First-principles data

[r²SCAN] TaGeSi [C2/c]: mean distance d_avg of the 10 nearest atoms from the Ta site = 2.772 Å